DFT results

1. AgCuInF6 [C2/c]: r2SCAN+U formation energy -2.1 eV per atom
2. rhombohedral La2MgNbO6 [#148]: r2SCAN formation energy -3.3 eV per atom
3. cubic Ir2NiSe4 [#227]: r2SCAN formation energy -0.3 eV per atom
4. hexagonal AlCuNi [#194]: r2SCAN formation energy -0.4 eV per atom
5. tetragonal Nb2Ra3S7 [#139]: r2SCAN+rVV10 formation energy -1.8 eV per atom
6. tetragonal Au3La2PtZn4 [#115]: r2SCAN formation energy -0.7 eV per atom
7. rhombohedral O12Sc6Se [#148]: r2SCAN formation energy -3.2 eV per atom
8. orthorhombic InMgPd [#62]: r2SCAN formation energy -0.5 eV per atom
9. rhombohedral Ca2Y2Zn3 [#166]: r2SCAN formation energy -0.2 eV per atom
10. cubic EuNiO6SrW [#216]: r2SCAN+U formation energy -2.6 eV per atom
11. Zr4GaGe [I422]: r2SCAN formation energy -0.7 eV per atom
12. Y6CP2Se3 [C2/m]: r2SCAN formation energy -1.8 eV per atom
13. pyrochlore In2O7Pt2: r2SCAN formation energy -1.3 eV per atom
14. monoclinic FrO8RuS2 [#12]: r2SCAN formation energy -1.5 eV per atom
15. monoclinic LiNa3Sb2Se6 [#12]: r2SCAN formation energy -0.8 eV per atom
16. MnFeNiSi [F-43m]: r2SCAN formation energy -0.4 eV per atom
17. trigonal Ac3Co2LiO9 [#164]: r2SCAN+U formation energy -2.6 eV per atom
18. monoclinic O7P2Pd [#14]: r2SCAN formation energy -1.7 eV per atom
19. Rh3PtSi2 [Pmc21]: r2SCAN formation energy -0.7 eV per atom
20. tetragonal AgNaSe [#129]: r2SCAN formation energy -0.7 eV per atom
21. CdZnS2 [Cm]: r2SCAN formation energy -0.9 eV per atom
22. monoclinic CeCs3La2S6 [#12]: r2SCAN+rVV10 formation energy -2.2 eV per atom
23. orthorhombic IrRhV2 [#65]: r2SCAN formation energy -0.5 eV per atom
24. orthorhombic Fe6Ni5Pt [#65]: r2SCAN formation energy -0.1 eV per atom